First-principles data

Within SevenNet-l3i5 (machine-learned potential), PdV$_{5}$ in #65 (-2.25% uniaxial strain along [001], other dimensions held) is found to have an energy difference ΔE with respect to the unstrained lattice of 5.419 meV per atom and a uniaxial stress σ (positive in tension) of -5.800 GPa. CdHg4SeTe4 in R3m (+4.5% biaxial strain in the (11-20) plane) was studied in DFT-PBEsol, where its energy difference ΔE with respect to the unstrained lattice equals 27.37 meV per atom and its average in-plane normal stress (+ tensile, − compressive) equals 2.904 GPa. Within PET-MAD-S 1.6+D3(BJ) (machine-learned potential), LiMgH3 in R3c (+2.25% shear strain between [11-20] and [1-100]) is found to have an energy difference ΔE with respect to the unstrained lattice of 0.515 meV per atom and a τ$_{shear}$ of 0.792 GPa. Within DFT-PBEsol, BeTe in F-43m (+1% uniaxial strain along [001]) is found to have an energy difference ΔE with respect to the unstrained lattice of 0.519 meV per atom and a uniaxial stress σ (positive in tension) of 0.775 GPa. Within r2SCAN+rVV10, CrMo$_{2}$S$_{2}$Se$_{4}$ in #156 (-3% biaxial strain in the (0001) plane) (remark: not the ground state; doubtful) is found to have an energy difference ΔE with respect to the unstrained lattice of 26.32 meV per atom and an average in-plane normal stress (+ tensile, − compressive) of -7.552 GPa. Within MACE-MPA-0 (machine-learned potential), ScAuGe in P63mc (+1% uniaxial strain along [11-20]) is found to have an energy difference ΔE with respect to the unstrained lattice of 0.562 meV per atom and a uniaxial stress σ (positive in tension) of 0.962 GPa. Within Tersoff (force field), ordered Ge$_{0.125}$Si$_{0.875}$ in #115 (+1.5% biaxial strain in the (001) plane) is found to have an energy difference ΔE with respect to the unstrained lattice of 3.982 meV per atom and an average in-plane normal stress (+ tensile, − compressive) of 2.072 GPa. CaHOF in #160 (+1.6% biaxial strain in the (0001) plane, other dimensions held) was studied in SevenNet-l3i5 (machine-learned potential), where its energy difference ΔE with respect to the unstrained lattice equals 2.868 meV per atom and its average in-plane normal stress (+ tensile, − compressive) equals 1.996 GPa. Within SevenNet-0 (machine-learned potential), A15 IrV$_{3}$ (-3% uniaxial strain along [001]) is found to have an energy difference ΔE with respect to the unstrained lattice of 1.916 meV per atom and a uniaxial stress σ (positive in tension) of -1.790 GPa. GaCd$_{2}$CuSe$_{4}$ in #82 (-1.2% biaxial strain in the (110) plane) was studied in DFT-PBEsol, where its energy difference ΔE with respect to the unstrained lattice equals 2.135 meV per atom and its average in-plane normal stress (+ tensile, − compressive) equals -1.161 GPa. Within PET-MAD-S 1.6 (machine-learned potential), ordered Sc$_{0.5}$Al$_{0.5}$N in #156 (-1% biaxial strain in the (11-20) plane) is found to have an energy difference ΔE with respect to the unstrained lattice of 1.891 meV per atom and an average in-plane normal stress (+ tensile, − compressive) of -2.453 GPa. Within AM05, ordered Cs$_{0.5}$Rb$_{0.5}$VN$_{2}$ in #216 (-1% uniaxial strain along [110]) is found to have an energy difference ΔE with respect to the unstrained lattice of 0.663 meV per atom and a uniaxial stress σ (positive in tension) of -1.123 GPa. Within PET-OMat-S (machine-learned potential), CaLaPd2As2 in P-3m1 (+3.6% uniaxial strain along [11-20], other dimensions held) is found to have an energy difference ΔE with respect to the unstrained lattice of 12.54 meV per atom and a uniaxial stress σ (positive in tension) of 4.888 GPa. Within PET-OMat-S (machine-learned potential), AuPd$_{3}$ in #139 (-1.5% biaxial strain in the (100) plane) is found to have an energy difference ΔE with respect to the unstrained lattice of 2.108 meV per atom and an average in-plane normal stress (+ tensile, − compressive) of -1.530 GPa. delafossite AgInO2 in R-3m (-0.8% biaxial strain in the (11-20) plane) was studied in PET-OMAD-S (machine-learned potential), where its energy difference ΔE with respect to the unstrained lattice equals 1.479 meV per atom and its average in-plane normal stress (+ tensile, − compressive) equals -2.025 GPa. Within DFT-r2SCAN, Li$_{3}$BrICl in #9 (+1.5% biaxial strain in the (100) plane) is found to have an energy difference ΔE with respect to the unstrained lattice of 1.363 meV per atom and an average in-plane normal stress (+ tensile, − compressive) of 0.552 GPa. LiTlZrF6 in P312 (+1.5% biaxial strain in the (0001) plane) was studied in AM05, where its energy difference ΔE with respect to the unstrained lattice equals 1.303 meV per atom and its average in-plane normal stress (+ tensile, − compressive) equals 0.734 GPa. LiKO in #64 (+2.25% shear strain between [100] and [010]) was studied in DFT-r2SCAN, where its energy difference ΔE with respect to the unstrained lattice equals 0.060 meV per atom and its τ$_{shear}$ equals 0.085 GPa. Pd2In3 in P-3m1 (-2.4% biaxial strain in the (0001) plane, other dimensions held) was studied in DFT-HSE06 (remark: doubtful: the k-mesh, or the interpolation on it, may be too coarse), where its energy difference ΔE with respect to the unstrained lattice equals 16.84 meV per atom and its average in-plane normal stress (+ tensile, − compressive) equals -6.079 GPa. Within PET-OMat-S (machine-learned potential), NiMn$_{2}$Cr in #225 (+3.6% biaxial strain in the (001) plane, other dimensions held) is found to have an energy difference ΔE with respect to the unstrained lattice of 32.74 meV per atom and an average in-plane normal stress (+ tensile, − compressive) of 11.05 GPa. AgIn3Sb2Te2 in P-4m2 (+1% biaxial strain in the (001) plane) was studied in DFT-PBEsol, where its energy difference ΔE with respect to the unstrained lattice equals 1.022 meV per atom and its average in-plane normal stress (+ tensile, − compressive) equals 0.468 GPa. Ga$_{4}$CdP$_{4}$Se in #160 (+5.4% shear strain between [1-100] and [11-20]) was studied in DFT-r2SCAN, where its energy difference ΔE with respect to the unstrained lattice equals 9.897 meV per atom and its τ$_{shear}$ equals 2.711 GPa. Within DFT-r2SCAN, ferroelectric LiNbO3 in R3c (-0.5% biaxial strain in the (11-20) plane) is found to have an energy difference ΔE with respect to the unstrained lattice of 0.418 meV per atom and an average in-plane normal stress (+ tensile, − compressive) of -1.278 GPa. ordered Mg$_{0.25}$Zn$_{0.75}$Se$_{0.5}$Te$_{0.5}$ in #156 (-3.6% biaxial strain in the (0001) plane) was studied in DFT-PBEsol, where its energy difference ΔE with respect to the unstrained lattice equals 21.99 meV per atom and its average in-plane normal stress (+ tensile, − compressive) equals -3.928 GPa. ordered In$_{0.6}$Al$_{0.4}$P in #119 (+2% biaxial strain in the (001) plane, other dimensions held) was studied in GFN1-xTB (tight binding), where its energy difference ΔE with respect to the unstrained lattice equals 8.894 meV per atom and its average in-plane normal stress (+ tensile, − compressive) equals 2.792 GPa. Ga$_{2}$InBSb$_{3}$P in #8 (-1% biaxial strain in the (010) plane) was studied in DFT-PBEsol, where its energy difference ΔE with respect to the unstrained lattice equals 1.837 meV per atom and its average in-plane normal stress (+ tensile, − compressive) equals -1.163 GPa. Within PET-OMat-S (machine-learned potential), Mg2Zn2S3Se in P3m1 (-1% uniaxial strain along [11-20]) is found to have an energy difference ΔE with respect to the unstrained lattice of 0.439 meV per atom and a uniaxial stress σ (positive in tension) of -0.644 GPa. Within PBEsol+D3(BJ), ordered Mg$_{0.5}$Zn$_{0.5}$S$_{0.75}$Te$_{0.25}$ in #160 (+1.5% biaxial strain in the (0001) plane) is found to have an energy difference ΔE with respect to the unstrained lattice of 3.334 meV per atom and an average in-plane normal stress (+ tensile, − compressive) of 1.619 GPa. Within Tersoff (force field), hexagonal-diamond Ge in P63/mmc (+4.5% shear strain between [0001] and [11-20]) is found to have an energy difference ΔE with respect to the unstrained lattice of 7.596 meV per atom and a τ$_{shear}$ of 2.368 GPa. 2H-SnS2 in P-3m1 (+1.6% uniaxial strain along [11-20], other dimensions held) was studied in rev-vdW-DF2, where its energy difference ΔE with respect to the unstrained lattice equals 1.943 meV per atom and its uniaxial stress σ (positive in tension) equals 1.837 GPa. AlIn$_{2}$NAs$_{2}$ in #119 (-0.5% biaxial strain in the (001) plane) was studied in MS1, where its energy difference ΔE with respect to the unstrained lattice equals 0.451 meV per atom and its average in-plane normal stress (+ tensile, − compressive) equals -0.552 GPa. Within SevenNet-l3i5 (machine-learned potential), W$_{2}$InCsO$_{8}$ in #164 (-1% biaxial strain in the (10-10) plane) is found to have an energy difference ΔE with respect to the unstrained lattice of 0.406 meV per atom and an average in-plane normal stress (+ tensile, − compressive) of -0.359 GPa.